Calculated properties

According to revPBE, ReMoWTiS8 (Pmm2, orthorhombic) (remark: doubtful: it includes the strain energy of another functional's geometry) has an energy of mixing from W2MoReS8 and Ti2MoReS8 in the Pmm2 structure of -61.38 meV/atom.